Computed values

Crystal & Space group & Case & Functional & Remark & Result \\
\hline
CdMgO$_{8}$Si$_{2}$Zn$_{2}$ & C2, monoclinic & -0.5% (010) biaxial strain & PBE0@PBE & - & theoretical band gap 5.2 eV \\
HfPdTi & Pnma & at 10 GPa & PBE & - & theoretical band gap 0.0 eV \\
LiPbTiH$_{6}$ (lithium lead titanium hydride) & F$\bar{4}$3m, cubic & -2% (001) biaxial strain & PBE & doubtful & spin polarisation near the Fermi level 56.70 % \\
GeSe$_{8}$Sn$_{3}$ & P2/m, monoclinic & - & r²SCAN+rVV10 & doubtful & mean electron effective mass 0.41 electron masses \\